Computed values

[r²SCAN ΔSCF on HSE06 geometries] Si3N4 layer on the (111) surface of silicon, N atom (bonded to 1 H at 1.02 Å and 2 Si at 1.67 to 1.72 Å; 5.7 Å from the defect's centre; 1.5 Å into the amorphous Si3N4 from the interface) at an N vacancy (charge -1; 1.2 Å into the amorphous Si3N4 from the interface) in a stack (remark: atoms' shifts narrowly missed their lab check; one small model of the interface): N 1s chemical shift relative to the same atom in the absence of the defect = -0.30 eV